Simulation summary

AlGaNSb (Pc)
functional: PBE
D_calc: 5.181 g/cm³
mean nearest-neighbor separation: 2.120 Å
lattice parameter a: 6.575 Å
unit-cell parameter b: 7.904 Å
lattice parameter c: 5.735 Å
conventional unit-cell parameter β: 90.71 degrees

CdNi2O4 (Fd-3m)
functional: PBEsol
D_calc: 6.468 g/cm³
mean nearest-neighbor separation: 1.977 Å
lattice parameter a: 8.450 Å
average distance from the Cd site to its 4 nearest neighbors: 2.139 Å

MnLi (Pm-3m)
functional: PBEsol
remark: not the ground state
D_calc: 3.711 g/cm³
mean nearest-neighbor separation: 2.620 Å
lattice parameter a: 3.025 Å
average distance from the Li site to its 8 nearest neighbors: 2.620 Å

BaAl2ZrS6 (I-42m)
functional: PBE
D_calc: 3.898 g/cm³
mean nearest-neighbor separation: 2.511 Å
lattice parameter a: 6.443 Å
lattice parameter c: 9.746 Å
mean radius of the first coordination shell around the sulfur site: 2.462 Å

Bi2S3 (R-3m)
functional: r2SCAN
D_calc: 6.964 g/cm³
mean nearest-neighbor separation: 2.753 Å
lattice parameter a: 3.948 Å
lattice parameter c: 27.24 Å
average distance from the S site to its 6 nearest neighbors: 2.765 Å
experimental value: Bi2S3 (orthorhombic, Pnma): density 6.78 g/cm³ (298 K)

VSnTe4 (P-3m1)
functional: PBE+D3(BJ)
D_calc: 6.909 g/cm³
mean nearest-neighbor separation: 2.837 Å
lattice parameter a: 3.880 Å
lattice parameter c: 25.08 Å
average distance from the Te site to its 3 nearest neighbors: 2.841 Å

Fe5Co6Pt2Cu (P4mm)
functional: PBEsol
D_calc: 11.15 g/cm³
mean nearest-neighbor separation: 2.430 Å
lattice parameter a: 2.799 Å
average distance from the Cu site to its 13 nearest neighbors: 2.640 Å

MoV2 (Fd-3m)
functional: PBE
D_calc: 7.634 g/cm³
mean nearest-neighbor separation: 2.620 Å
lattice parameter a: 7.009 Å
average distance from the Mo site to its 16 nearest neighbors: 2.938 Å

CsInCl4 (P4_2/nmc)
functional: PBEsol
D_calc: 2.894 g/cm³
mean nearest-neighbor separation: 2.560 Å
lattice parameter a: 7.159 Å
lattice parameter c: 8.722 Å
average distance from the In site to its 4 nearest neighbors: 2.365 Å

PbGeCS (R3m)
functional: rev-vdW-DF2
D_calc: 7.092 g/cm³
mean nearest-neighbor separation: 2.166 Å
lattice parameter a: 3.243 Å
lattice parameter c: 24.98 Å
mean radius of the first coordination shell around the sulfur site: 2.305 Å

In2Ga3AlSb6 (P3m1)
functional: r2SCAN
D_calc: 5.326 g/cm³
mean nearest-neighbor separation: 2.694 Å
lattice parameter a: 4.429 Å
lattice parameter c: 21.96 Å
average distance from the Sb site to its 4 nearest neighbors: 2.724 Å

GaTe (R3m)
functional: rev-vdW-DF2
D_calc: 5.345 g/cm³
mean nearest-neighbor separation: 2.572 Å
lattice parameter a: 4.109 Å
lattice parameter c: 25.16 Å
shortest distance between gallium and a neighbouring atom: 2.450 Å
experimental value: GaTe (monoclinic, C2/m): density 5.44 g/cm³